Computed values

Compound & Space group & Case & Theory & Remark & Result \\
\hline
Ta3Al2C (tantalum aluminum carbide) & P4_132 & Pb-for-Al substitution, 1-in-8 replacement & DFT (r2SCAN) & doubtful & substitutional energy 2.50 eV \\
Ti3Te (titanium telluride) & Pm-3n & neutral Ti-on-Te antisite, supercell size: 32 atoms & DFT (r2SCAN) & - & mean density of states in a window of roughly ±0.4 eV centred on EF 1.321 states/eV per atom \\
Nb3Si2 (niobium silicide) & P4/mbm & (101) surface plane, 10.8 Å thick layer & hybrid DFT (HSE06) & - & calculated band-gap energy 0.00 eV \\
FrMnBr3 & P63/mmc & - & r2SCAN+rVV10 & not the ground state; doubtful: it includes the strain energy of another functional's geometry & E_form -1.79 eV per atom \\